In2Ga2Se3Te [#8] ((100) in-plane biaxial strain of +2%) was studied in r2SCAN+D3(BJ), where its atomic volume equals 29.2 Å3/atom.
intermetallic Sr2CuAg [#123] was studied in DFT-PBEsol, where its DOS near EF (about ±0.2 eV) equals 0.757 states/eV per atom, its mean magnitude of the group velocity on the Fermi surface equals 4.851 10⁵ m/s, its polycrystalline shear modulus in the Voigt-Reuss-Hill approximation equals 17.96 GPa, its Young's modulus (Voigt–Reuss–Hill average) equals 45.73 GPa, its elastic tensor component C11 equals 56.01 GPa and its elastic tensor component C12 equals 21.58 GPa.
intermetallic Zn4Al [#65] was studied in r2SCAN+D4+SOC, where its DOS near EF (about ±0.2 eV) equals 0.244 states/eV per atom.
Within DFT-r2SCAN, Al5P3As2 [#44] (under an applied pressure of 2 GPa) (remark: without LO-TO splitting) is found to have a top zone-centre optical mode of 458 cm^-1.